Computed values

- silicon, diffusion of interstitial ruthenium, diamond-cubic, neutral charge state, unpaired electrons: 2: RPA+ on HSE06's orbitals (remark: By the program's test, r2SCAN's top is a crossing of two electronic states, and not a smooth saddle) E_m (3D) 1.12 eV